Computed values

diffusion of the pair of substitutional Ti and a vacancy on Si sites along the (110) twin boundary in MnP-type NiSi
functional: RPBE
remark: not checked against measurements
energy of the defect at the boundary minus that of the same defect in bulk NiSi: -1.31 eV